Calculated properties

- the reaction MoF6(g) + 2 Al(CH3)3(g) → Mo(s) + 2 AlF3(g) + 3 C2H6(g): RPBE//rev-vdW-DF2 (remark: this method missed its lab check, putting depositions too far uphill) electronic reaction energy -7.62 eV, reaction free energy with each gas at 1 bar (200 °C) -8.18 eV, reaction free energy with each gas at 1 bar (300 °C) -8.34 eV, reaction free energy with each gas at 1 bar (400 °C) -8.48 eV
- cubic ZnS (F-43m) with In on 3.12% of the Zn sites (8.0×10²⁰ cm⁻³), periodic array of neutral dopants, at the undoped r2SCAN lattice, site symmetry -43m: DFT (r2SCAN) (remark: not checked against measurements) mean nearest-neighbor distance of In 2.598 Å, displacement of In from the lattice site 0.00 Å, magnetic moment per dopant 0.93 μB, mean nearest-neighbor distance of the replaced atom in the undoped host 2.334 Å
- Si0.5Ge0.5(100)-(2×1) with one Cl per dimer atom, etch step (*Ge)(*Si)(*SiCl)GeCl + Cl(g) → (*Ge)(*SiCl)GeCl2 + *Si• (Cl• breaking the Ge-Si back bond, from the Ge side), at a site where one Ge atom starts bonded to Cl at 2.16, Si at 2.41, Si at 2.47, Ge at 2.44 Å, 1.22 nm² cell: rev-vdW-DF2//r²SCAN+rVV10 (remark: r2SCAN+rVV10 missed its lab check on barriers; its electronic state is in doubt; one random arrangement of the alloy; other bonds change too; semilocal DFT tends to lower or remove radicals' barriers; the saddle may be that of another motion; without the halogen atom's spin-orbit coupling) transition-state energy (relative to the separated reactants) -0.30 eV
- 3C-carborundum [F-43m], nitrogen replacing carbon adjacent to antisite carbon on the silicon sublattice, 3C polytype, charge 0, spin 1/2, about C3v symmetry, nucleus: Si with 4 C at 1.87 to 1.91 Å, 2.66 Å from the atom with the most spin, mean of 3 alike: hybrid DFT (HSE06) net spin on the atom (in its Voronoi cell) 0.032 electrons, net s spin on the atom (in its PAW sphere) 0.005 electrons, net p spin on the atom (in its PAW sphere) 0.006 electrons, net d spin on the atom (in its PAW sphere) 0.006 electrons
- initially bare α-Al2O3(1-102), after replacing 6.6 O per nm² by S, periodic surface cell, 1.22 nm² in area: r²SCAN+rVV10 (remark: a rebuilt layer, which a real surface needn't reach; from a provisional projection) mean S-Al ICOHP (added S bonded to 3 Al) -4.82 eV, mean S-Al bond order ICOBI (added S bonded to 3 Al) 0.66
- gaseous CH2ClCH2Cl, name: 1,2-dichloroethane: G0W0@ωB97X-D3(BJ)//ωB97X-D3(BJ) (remark: not checked against measurements) binding energy of occupied level 9 (counted from the highest, with levels of like energy grouped) 21.0 eV, binding energy of occupied level 10 (counted from the highest, with levels of like energy grouped) 23.2 eV, binding energy of occupied level 11 (counted from the highest, with levels of like energy grouped) 25.8 eV, binding energy of occupied level 12 (counted from the highest, with levels of like energy grouped) 27.7 eV
- α-AlF3(11-20), reaction Al(C2H5)2* + F* + Zn(C2H5)2(g) → Al(C2H5)3* + ZnF(C2H5)(g) at a top Al atom (originally bonded to 5 F), periodic surface cell, 1.39 nm² in area: r²SCAN+rVV10 (remark: not checked against measurements; a state may be metastable) reaction energy of the ligand's uptake 1.39 eV
- Cl_i in a-In-Ga-Zn-O (In:Ga:Zn = 4:1:1): hybrid DFT (HSE06) (remark: a learned potential made the glass; not checked against measurements; a lower hop is often missed; one hop doesn't show how mobile it is) standard deviation over sites of the lowest single-hop barrier (charge -1, Cl moves to another place) 0.45 eV
- α-cristobalite SiO2(101) with 4.9 single silanols per nm², N atom (in C10H26MoN3O; bonded to 2 C and Mo) of the adsorbed product of the step O-Mo(NtBu)2(NMe2)* + H2O → O-Mo(NtBu)(NHtBu)(NMe2)(OH)* (earlier: Mo(NtBu)2(NMe2)2 binds at O-H and loses NMe2 as HNMe2), coverage 0.61 per nm²: r²SCAN ΔSCF on r²SCAN+rVV10 geometries (remark: its lab check passed, but had no case like this; the product may have lower forms) core-level N 1s binding energy (from the vacuum level of the adsorbate-free surface, calibrated to one measured line) 404.21 eV
- sheet of NbOI2-type NbOClI, Cl side up and I side down, antipolar, every other row of unit cells flipped, at the polar lattice constant: DFT (PBEsol) (remark: not checked against measurements) energy relative to the polar form -0.2 meV per 8-atom cell
- a Ga dangling bond (backed by three As) near the interface of Al2O3 on In0.5Ga0.5As(110), 1.2 Å into the In0.5Ga0.5As from interface 1, the upper (110) face of In0.5Ga0.5As against Al2O3, total charge 0, reaction: Ga-H + H2O → Ga-OH + H2: r²SCAN+rVV10 (remark: one path at one site in one model; the products have a lower arrangement; not checked against measurements) energy of the final state relative to the neutral passivated site alone and H2O in the gas -0.82 eV
- hydroxylated monoclinic HfO2(-111) surface (2.3 terminal OH/nm², 2.3 bridging OH/nm²), Sn atom (bonded to 4 N, and to O of the surface) of intact adsorbed Sn(NMe2)4, coverage 0.76 × 10¹⁴ cm⁻²: HSE06 ΔSCF on r²SCAN+rVV10 geometries (remark: its lab check passed, but had no case like this; its calibration, in a metal, may not carry over; at best metastable, as a reacted form is lower) core-level Sn 3d5/2 binding energy (from the vacuum level of the adsorbate-free surface, calibrated to one measured line) 491.38 eV